First-principles data

Compound & Space group & Theory & Result \\
\hline
C$_{10}$H$_{18}$O$_{4}$Pb & P$\bar{1}$, triclinic & r2SCAN+rVV10 & hole DOS effective mass 6.1 m_0; N$_{v}$ at 300 K 3.8e+20 per cm³; splitting of the top two valence bands 0.04 eV \\
CaPtNpO$_{6}$ & P$\bar{3}$1c, trigonal & DFT (r2SCAN) & abs(m$_{spin}$) on Np (SOC) 0.97 μ_B; net spin moment with SOC 0.94 μB per formula unit \\